First-principles data

[DFT (r2SCAN)] ordered PtPd3Si0.5Ge3.5 [Cm]: mean interatomic distance between silicon and its 8 nearest neighbouring atoms = 2.625 Å, mean interatomic distance between germanium and its 8 nearest neighbouring atoms = 2.679 Å
[DFT-PBEsol] Ir2PdNiSiGe3 [Pm]: mean interatomic distance between silicon and its 8 nearest neighbouring atoms = 2.567 Å, mean interatomic distance between germanium and its 8 nearest neighbouring atoms = 2.604 Å
[DFT-PBEsol] Ir2PdNiSi3Ge [Pm]: mean interatomic distance between silicon and its 8 nearest neighbouring atoms = 2.536 Å, mean interatomic distance between germanium and its 8 nearest neighbouring atoms = 2.560 Å